Computed values

orthorhombic RbSF5 in #62 / r2SCAN / Rb a-axis RMS displacement at 298 K: 0.214 Å / root-mean-square displacement of rubidium atoms along b at 298 K: 0.193 Å / u_rms,∥c(Rb, 298 K): 0.178 Å / S a-axis RMS displacement at 298 K: 0.170 Å / root-mean-square displacement of sulfur atoms along b at 298 K: 0.181 Å / u_rms,∥c(S, 298 K): 0.160 Å